Simulation summary

Q: What does DFT-r2SCAN give for orthorhombic Gd$_3$SiO$_5$N [Cmc2$_1$, #36]?
A: The G is 68 GPa and the Young's modulus of elasticity is 176 GPa.

Q: What does the study of a defect (r²SCAN+rVV10, against HSE06's band edges) give for an interstitial hydrogen atom (H$_\text{i}$) in tetragonal copper indium telluride (CuInTe$_2$) [I-42d, #122]?
A: The formation energy of the defect with the Fermi level at mid-gap, under growth conditions that favour it is 2.02 eV.

Task: estimate the DFT-r2SCAN result for cubic Ti$_8$Ru$_8$Ir$_8$Ga$_7$Si [F-43m, #216].
Answer: volumetric mass density 12.08 g/cm3, energy above the lowest-energy combination of other phases 16 meV atom⁻¹, cohesive energy per atom 6.17 eV/atom and density of states at the Fermi level 0.35 per eV per atom

Task: estimate the r²SCAN+rVV10 result for monoclinic W$_3$Mo$_2$O$_{15}$ [P2$_1$/m, #11].
Answer: G 56 GPa and Young's modulus of elasticity 133 GPa

Task: estimate the DFT-HSE06 result for SrCaNF [Pmmn].
Answer: magnetic moment per atom 0.00 μB/atom

Task: estimate the HSE06 with spin-orbit coupling result for hexagonal LiTaO$_2$ [P6$_3$/mmc, #194].
Answer: calculated band gap 2.47 eV

Task: estimate the r²SCAN+rVV10 result for monoclinic Hg$_2$CdTeS$_2$ [Cc, #9].
Answer: E$_f$ -0.35 eV/atom

Q: What does DFT-HSE06 give for GaHfSe3 [R-3]?
A: The calculated band gap is 1.18 eV.

Q: What does DFT-r2SCAN give for the (11-20) surface of PbLa7GaAl7O24 [R3]?
A: The E$_{surf}$ is 1.45 J/m^2.

Task: estimate the DFT-HSE06 result for orthorhombic Be$_2$TeSe [Pna2$_1$, #33].
Answer: magnetic moment per atom 0.00 μB/atom

Q: What does DFT-r2SCAN give for hexagonal Ta$_6$WN$_7$ [P-6, #174]?
A: The magnetic moment per atom is 0.00 μB/atom.

Task: estimate the DFT-HSE06 result for monoclinic NaSiSe$_2$ [C2/m, #12].
Answer: calculated E$_g$ (direct) 3.37 eV and calculated E$_g$ (with SOC) 3.11 eV